Calculated properties

Task: estimate the vdW-DF-cx result for KO₃Br in R3m (+2.4% biaxial strain in the (0001) plane).
Answer: energy relative to the unstrained structure 2.765 meV per atom and ⟨σ_∥⟩ (tension positive) 1.096 GPa

Task: estimate the PBE result for cubic TaKO₃ (+2% biaxial strain in the (001) plane).
Answer: energy relative to the unstrained structure 13.93 meV per atom and ⟨σ_∥⟩ (tension positive) 8.336 GPa

Q: What does PBE give for O3-NaRhO2 in R-3m (+3% biaxial strain in the (11-20) plane)?
A: The energy relative to the unstrained structure is 13.73 meV per atom and the ⟨σ_∥⟩ (tension positive) is 6.209 GPa.

Q: What does MACE-MPA-0 (machine-learned potential) give for ordered Si₀.₅Ge₀.₅ in P-3m1 (+1.2% uniaxial strain along [0001])?
A: The energy relative to the unstrained structure is 1.715 meV per atom and the uniaxial normal stress (compression negative) is 2.081 GPa.

Task: estimate the PET-OMat-S (machine-learned potential) result for alpha-alane (AlH₃) (+1.5% biaxial strain in the (0001) plane, other dimensions held).
Answer: energy relative to the unstrained structure 0.535 meV per atom and ⟨σ_∥⟩ (tension positive) 0.532 GPa

Task: estimate the PBEsol result for hcp Zn (+2.4% biaxial strain in the (0001) plane).
Answer: energy relative to the unstrained structure 7.451 meV per atom and ⟨σ_∥⟩ (tension positive) 2.808 GPa

Q: What does MACE-MPA-0 (machine-learned potential) give for GaBPSb in P3m1 (-1.5% uniaxial strain along [0001])?
A: The energy relative to the unstrained structure is 1.957 meV per atom and the uniaxial normal stress (compression negative) is -2.082 GPa.

Q: What does GFN1-xTB (tight binding) give for C in R-3m (-1.5% biaxial strain in the (0001) plane)?
A: The energy relative to the unstrained structure is 18.88 meV per atom and the ⟨σ_∥⟩ (tension positive) is -24.26 GPa.

Task: estimate the rev-vdW-DF2 result for LiZnP in F-43m (-1.5% uniaxial strain along [001], other dimensions held).
Answer: energy relative to the unstrained structure 1.402 meV per atom and uniaxial normal stress (compression negative) -1.919 GPa

Task: estimate the r2SCAN result for fcc Al (-1% biaxial strain in the (110) plane) (remark: doubtful: the k-mesh, or the interpolation on it, may be too coarse).
Answer: energy relative to the unstrained structure 1.193 meV per atom and ⟨σ_∥⟩ (tension positive) -1.266 GPa

Task: estimate the MACE-MPA-0 (machine-learned potential) result for NaNCO in R3m (+2.4% biaxial strain in the (0001) plane, other dimensions held).
Answer: energy relative to the unstrained structure 2.311 meV per atom and ⟨σ_∥⟩ (tension positive) 0.976 GPa

Task: estimate the PET-MAD-S 1.6 (machine-learned potential) result for zinc-blende BeS in F-43m (+0.8% uniaxial strain along [111]).
Answer: energy relative to the unstrained structure 0.592 meV per atom and uniaxial normal stress (compression negative) 1.606 GPa